Calculated properties

Compound, System, Functional, Remark, Result
a-InGaZnO (In:Ga:Zn = 1:2:1), "O atom (bonded to 1 Ga and 2 Zn; 3.39 Å from the defect) at an O vacancy (charge +2; the missing O was bonded to 1 In and 2 Ga; nearest metals Ga at 2.0 Å, In at 2.4 Å, Ga at 3.0 Å, Ga at 3.1 Å and Ga at 3.2 Å)", HSE06 on r2SCAN geometries, "such values missed their lab check; a learned potential made the glass; the sign means little, as η is near 1", ¹⁷O quadrupole coupling C_Q (eQV_zz/h) 5.10 MHz
amorphous indium zinc oxide with an atomic In:Zn ratio of 5:1, "O atom (bonded to 3 In and 1 Zn; 3.57 Å from the defect) at interstitial H (charge +1; as a hydroxyl; nearest metals In at 2.6 Å, In at 2.8 Å, In at 2.9 Å, In at 2.9 Å and In at 3.1 Å)", r²SCAN, such values missed their lab check; a learned potential made the glass, ¹⁷O quadrupole coupling C_Q (eQV_zz/h) -2.32 MHz; asymmetry parameter of the nuclear quadrupole interaction 0.51
a-InGaZnO (In:Ga:Zn = 2:3:1), "O atom (bonded to 3 In and 1 Ga; 3.83 Å from the defect) at interstitial H (charge -1; as H on metal; nearest metals In at 1.9 Å, In at 2.0 Å, Ga at 3.0 Å, Ga at 3.2 Å and In at 3.4 Å)", LAK on r2SCAN geometries, such values missed their lab check; a learned potential made the glass; the structure isn't a minimum in HSE06; usually not the lowest form at this charge, ¹⁷O quadrupole coupling C_Q (eQV_zz/h) 2.55 MHz
amorphous In-Ga-Zn oxide (In:Ga:Zn = 1:4:1), "O atom (bonded to 3 Ga at 1.81 to 2.12 Å), defect-free, quenched sample 4", r²SCAN, such values missed their lab check; a learned potential made the glass, ¹⁷O quadrupole coupling C_Q (eQV_zz/h) 3.16 MHz; asymmetry parameter of the nuclear quadrupole interaction 0.65
amorphous gallium zinc oxide with an atomic Ga:Zn ratio of 5:1, "O atom (bonded to 3 Ga; 3.81 Å from the defect) at interstitial H (charge -1; as a hydroxyl; nearest metals Ga at 2.4 Å, Ga at 2.5 Å, Ga at 2.6 Å, Ga at 3.1 Å and Ga at 3.2 Å)", r²SCAN, such values missed their lab check; a learned potential made the glass; metals trap two of the electrons; includes a lasting rearrangement of the glass, ¹⁷O quadrupole coupling C_Q (eQV_zz/h) 6.19 MHz; asymmetry parameter of the nuclear quadrupole interaction 0.41
amorphous gallium zinc oxide with an atomic Ga:Zn ratio of 1:5, "O atom (bonded to 4 Zn; 3.44 Å from the defect) at an O vacancy holding two H (charge +2; as one H on metal and a hydroxyl; the missing O was bonded to 4 Zn; nearest metals Zn at 1.9 Å, Zn at 2.0 Å, Zn at 2.4 Å, Zn at 2.7 Å and Zn at 3.5 Å)", r²SCAN, such values missed their lab check; a learned potential made the glass, ¹⁷O quadrupole coupling C_Q (eQV_zz/h) -2.56 MHz; asymmetry parameter of the nuclear quadrupole interaction 0.39
amorphous indium zinc oxide with an atomic In:Zn ratio of 1:3, "O atom (bonded to 3 In and 1 Zn; 3.76 Å from the defect) at an O vacancy holding one H (charge -1; as H on metal; the missing O was bonded to 1 In and 3 Zn; nearest metals Zn at 1.3 Å, In at 2.0 Å, Zn at 2.1 Å, Zn at 2.3 Å and Zn at 3.1 Å)", r²SCAN, "such values missed their lab check; a learned potential made the glass; it may ionize in a larger cell; metals trap two of the electrons, and in HSE06 such forms are almost never as stable as charge +1", ¹⁷O quadrupole coupling C_Q (eQV_zz/h) 1.72 MHz; asymmetry parameter of the nuclear quadrupole interaction 0.69
amorphous indium zinc oxide with an atomic In:Zn ratio of 1:5, "O atom (bonded to 1 In and 3 Zn; 2.40 Å from the defect) at an O vacancy (charge +2; the missing O was bonded to 1 In and 2 Zn; nearest metals In at 2.1 Å, Zn at 2.3 Å, Zn at 2.4 Å, Zn at 3.1 Å and Zn at 3.1 Å)", HSE06 on r2SCAN geometries, such values missed their lab check; a learned potential made the glass, ¹⁷O quadrupole coupling C_Q (eQV_zz/h) -3.26 MHz
amorphous In-Ga oxide (In:Ga = 1:2), "O atom (bonded to 1 In and 2 Ga; 2.66 Å from the defect) at an O vacancy holding one H (charge -1; as H on metal; the missing O was bonded to 3 Ga; nearest metals Ga at 1.6 Å, Ga at 2.1 Å, Ga at 2.9 Å, In at 3.1 Å and In at 3.4 Å)", LAK on r2SCAN geometries, "such values missed their lab check; a learned potential made the glass; metals trap two of the electrons, and in HSE06 such forms are almost never as stable as charge +1; includes a lasting rearrangement of the glass", ¹⁷O quadrupole coupling C_Q (eQV_zz/h) 4.19 MHz
amorphous In-Ga oxide (In:Ga = 1:5), "O atom (bonded to 1 In and 2 Ga at 1.80 to 2.46 Å), defect-free, quenched sample 6", r²SCAN, such values missed their lab check; a learned potential made the glass, ¹⁷O quadrupole coupling C_Q (eQV_zz/h) -4.90 MHz; asymmetry parameter of the nuclear quadrupole interaction 0.80
a-InGaZnO (In:Ga:Zn = 3:1:2), "O atom (bonded to 2 In, 1 Ga and 1 Zn; to 1 In, 1 Ga and 1 Zn without the defect; 3.19 Å from the defect) at interstitial H (charge +1; as a hydroxyl; nearest metals Ga at 2.3 Å, In at 2.7 Å, In at 2.7 Å, In at 2.9 Å and In at 2.9 Å)", HSE06 on r2SCAN geometries, such values missed their lab check; a learned potential made the glass; includes a lasting rearrangement of the glass, ¹⁷O quadrupole coupling C_Q (eQV_zz/h) 4.72 MHz
amorphous Ga-Zn oxide (Ga:Zn = 1:1), "O atom (bonded to 3 Ga; 2.75 Å from the defect) at an O vacancy holding one H (charge -1; as H on metal; the missing O was bonded to 2 Ga and 1 Zn; nearest metals Ga at 1.7 Å, Ga at 2.0 Å, Zn at 2.2 Å, Ga at 3.6 Å and Ga at 3.6 Å)", LAK on r2SCAN geometries, such values missed their lab check; a learned potential made the glass; metals trap two of the electrons, ¹⁷O quadrupole coupling C_Q (eQV_zz/h) 5.03 MHz
amorphous indium gallium oxide with an atomic In:Ga ratio of 3:1, "O atom (bonded to 4 In; 3.46 Å from the defect) at an O vacancy holding one H (charge -1; as H on metal; the missing O was bonded to 4 In; nearest metals In at 1.7 Å, In at 2.3 Å, In at 2.4 Å, In at 2.7 Å and In at 3.2 Å)", LAK on r2SCAN geometries, "such values missed their lab check; a learned potential made the glass; it may ionize in a larger cell; metals trap two of the electrons, and in HSE06 such forms are almost never as stable as charge +1; the sign means little, as η is near 1", ¹⁷O quadrupole coupling C_Q (eQV_zz/h) 2.05 MHz
a-InGaZnO (In:Ga:Zn = 4:1:1), "O atom (bonded to 2 In and 1 Ga; to 3 In and 1 Ga without the defect; 2.66 Å from the defect) at an O vacancy with one H 3.6 Å away (charge -1; as H on metal; the missing O was bonded to 2 In, 1 Ga and 1 Zn; the metals nearest to the vacant site are Zn at 1.8 Å, In at 1.8 Å, Zn at 2.5 Å, In at 2.7 Å and In at 3.5 Å)", r²SCAN, "such values missed their lab check; a learned potential made the glass; it may ionize in a larger cell; metals trap two of the electrons, and in HSE06 such forms are almost never as stable as charge +1", ¹⁷O quadrupole coupling C_Q (eQV_zz/h) 3.66 MHz; asymmetry parameter of the nuclear quadrupole interaction 0.29
a-InGaZnO (In:Ga:Zn = 1:3:6), "O atom (bonded to 2 Ga and 1 Zn at 1.83 to 1.88 Å), defect-free, melt-quenched sample 5", HSE06 on r2SCAN geometries, such values missed their lab check; a learned potential made the glass, ¹⁷O quadrupole coupling C_Q (eQV_zz/h) 5.61 MHz
amorphous In-Ga-Zn oxide (In:Ga:Zn = 1:1:2), "O atom (bonded to 2 In and 2 Zn; 3.24 Å from the defect) at an O vacancy (charge +2; the missing O was bonded to 2 In and 2 Zn; nearest metals Zn at 2.3 Å, In at 2.3 Å, In at 2.4 Å, Zn at 2.9 Å and Zn at 3.2 Å)", LAK on r2SCAN geometries, "such values missed their lab check; a learned potential made the glass; includes a lasting rearrangement of the glass; the sign means little, as η is near 1", ¹⁷O quadrupole coupling C_Q (eQV_zz/h) 1.90 MHz
a-InGaZnO (In:Ga:Zn = 2:1:2), "O atom (bonded to 1 In and 3 Zn; 3.93 Å from the defect) at an O vacancy (charge +2; the missing O was bonded to 1 In, 1 Ga and 2 Zn; nearest metals Ga at 2.1 Å, Zn at 2.4 Å, In at 2.6 Å, Zn at 2.8 Å and In at 3.1 Å)", LAK on r2SCAN geometries, such values missed their lab check; a learned potential made the glass; includes a lasting rearrangement of the glass, ¹⁷O quadrupole coupling C_Q (eQV_zz/h) -1.72 MHz
amorphous indium gallium oxide with an atomic In:Ga ratio of 2:1, "O atom (bonded to 3 In and 1 Ga at 1.87 to 2.39 Å), defect-free, melt-quenched sample 5", r²SCAN, such values missed their lab check; a learned potential made the glass, ¹⁷O quadrupole coupling C_Q (eQV_zz/h) 2.17 MHz; asymmetry parameter of the nuclear quadrupole interaction 0.70
amorphous InGaZnO4, "O atom (bonded to 1 In, 1 Ga and 1 Zn; 3.39 Å from the defect) at an O vacancy holding one H (charge -1; as H on metal; the missing O was bonded to 3 In; nearest metals In at 1.7 Å, In at 1.8 Å, In at 2.2 Å, Zn at 3.1 Å and In at 3.2 Å)", HSE06 on r2SCAN geometries, "such values missed their lab check; a learned potential made the glass; it may ionize in a larger cell; metals trap two of the electrons, and in HSE06 such forms are almost never as stable as charge +1", ¹⁷O quadrupole coupling C_Q (eQV_zz/h) 4.50 MHz
a-InGaZnO (In:Ga:Zn = 3:2:1), "O atom (bonded to 3 In and 2 Zn at 2.09 to 2.48 Å), defect-free, melt-quenched sample 5", r²SCAN, such values missed their lab check; a learned potential made the glass, ¹⁷O quadrupole coupling C_Q (eQV_zz/h) -2.88 MHz; asymmetry parameter of the nuclear quadrupole interaction 0.17
amorphous indium zinc oxide with an atomic In:Zn ratio of 2:1, "O atom (bonded to 1 In and 2 Zn; 3.35 Å from the defect) at an O vacancy holding two H (charge +2; as one H on metal and a hydroxyl; the missing O was bonded to 4 In; nearest metals In at 1.9 Å, In at 2.4 Å, In at 2.5 Å, In at 2.9 Å and Zn at 3.5 Å)", r²SCAN, such values missed their lab check; a learned potential made the glass, ¹⁷O quadrupole coupling C_Q (eQV_zz/h) -1.96 MHz; asymmetry parameter of the nuclear quadrupole interaction 0.69
a-InGaZnO (In:Ga:Zn = 3:1:1), "O atom (bonded to 2 In and 2 Ga; 2.50 Å from the defect) at an O vacancy with one H 2.1 Å away (charge -1; as H on metal; the missing O was bonded to 1 In and 3 Zn; the metals nearest to the vacant site are Zn at 1.6 Å, Zn at 1.9 Å, In at 2.0 Å, Zn at 2.7 Å and Zn at 3.3 Å)", r²SCAN, "such values missed their lab check; a learned potential made the glass; it may ionize in a larger cell; metals trap two of the electrons, and in HSE06 such forms are almost never as stable as charge +1", ¹⁷O quadrupole coupling C_Q (eQV_zz/h) 2.31 MHz; asymmetry parameter of the nuclear quadrupole interaction 0.34
amorphous gallium zinc oxide with an atomic Ga:Zn ratio of 2:1, "O atom (bonded to 2 Ga and 1 Zn; to 2 Ga and 2 Zn without the defect; 3.85 Å from the defect) at interstitial H (charge +1; as a hydroxyl; nearest metals Zn at 2.4 Å, Zn at 2.5 Å, Ga at 2.6 Å, Zn at 2.7 Å and Ga at 3.0 Å)", r²SCAN, such values missed their lab check; a learned potential made the glass; includes a lasting rearrangement of the glass, ¹⁷O quadrupole coupling C_Q (eQV_zz/h) 3.84 MHz; asymmetry parameter of the nuclear quadrupole interaction 0.26
In₂O₃ (amorphous), "O atom (bonded to 4 In; 3.21 Å from the defect) at interstitial H (charge -1; as H on metal; nearest metals In at 1.9 Å, In at 2.0 Å, In at 2.9 Å, In at 3.3 Å and In at 3.4 Å)", HSE06 on r2SCAN geometries, such values missed their lab check; a learned potential made the glass; the structure isn't a minimum in HSE06; usually not the lowest form at this charge, ¹⁷O quadrupole coupling C_Q (eQV_zz/h) -2.58 MHz
amorphous In-Zn oxide (In:Zn = 1:1), "O atom (of a hydroxyl; neighbours Zn at 2.13 Å (which has 4 O), In at 2.24 Å (6 O), In at 2.40 Å (5 O); H at 0.990 Å; 0.99 Å from the defect) at interstitial H (charge +1; as a hydroxyl; nearest metals Zn at 2.2 Å, In at 2.6 Å, In at 2.7 Å, In at 2.7 Å and In at 2.9 Å)", LAK on r2SCAN geometries, such values missed their lab check; a learned potential made the glass, ¹⁷O quadrupole coupling C_Q (eQV_zz/h) -4.64 MHz; asymmetry parameter of the nuclear quadrupole interaction 0.76
a-InGaZnO (In:Ga:Zn = 5:1:6), "O atom (bonded to 1 In and 2 Zn; to 2 In and 2 Zn without the defect; 1.74 Å from the defect) at an O vacancy holding two H (charge +2; as one H on metal and a hydroxyl; the missing O was bonded to 2 In and 1 Ga; nearest metals Ga at 1.8 Å, In at 2.3 Å, In at 2.4 Å, Zn at 3.4 Å and Zn at 3.7 Å)", r²SCAN, such values missed their lab check; a learned potential made the glass, ¹⁷O quadrupole coupling C_Q (eQV_zz/h) 3.53 MHz; asymmetry parameter of the nuclear quadrupole interaction 0.37
a-InGaZnO (In:Ga:Zn = 5:1:3), "O atom (bonded to 2 In and 2 Zn at 1.90 to 2.18 Å), defect-free, melt-quenched sample 6", HSE06 on r2SCAN geometries, such values missed their lab check; a learned potential made the glass, ¹⁷O quadrupole coupling C_Q (eQV_zz/h) 1.23 MHz
amorphous Ga-Zn oxide (Ga:Zn = 1:2), "O atom (bonded to 1 Ga and 3 Zn; 3.26 Å from the defect) at interstitial H (charge +1; as a hydroxyl; nearest metals Zn at 2.3 Å, Zn at 2.4 Å, Ga at 2.6 Å, Zn at 2.7 Å and Zn at 3.1 Å)", LAK on r2SCAN geometries, such values missed their lab check; a learned potential made the glass; includes a lasting rearrangement of the glass, ¹⁷O quadrupole coupling C_Q (eQV_zz/h) 3.04 MHz
amorphous indium gallium oxide with an atomic In:Ga ratio of 1:1, "O atom (bonded to 2 In and 2 Ga at 1.98 to 2.54 Å), defect-free, melt-quenched sample 5", HSE06 on r2SCAN geometries, such values missed their lab check; a learned potential made the glass, ¹⁷O quadrupole coupling C_Q (eQV_zz/h) 2.76 MHz
a-InGaZnO (In:Ga:Zn = 2:1:3), "O atom (bonded to 1 In, 1 Ga and 2 Zn; 3.43 Å from the defect) at an O vacancy (charge 0; the missing O was bonded to 2 In and 1 Zn; nearest metals In at 1.7 Å, In at 2.2 Å, Zn at 2.4 Å, In at 3.0 Å and In at 3.1 Å)", LAK on r2SCAN geometries, such values missed their lab check; a learned potential made the glass, ¹⁷O quadrupole coupling C_Q (eQV_zz/h) 1.71 MHz